Calculated properties

We ran r²SCAN+rVV10 on the Ge(110) (Fd-3m)/InGaAs2(100) (P-4m2) [zincblende (110)] interface and found that its ideal work of separation is 1.89 J m-2, its shortest nearest-neighbour distance across the interface is 2.46 angstrom and its potential step due to the interface dipole is 0.0768 eV.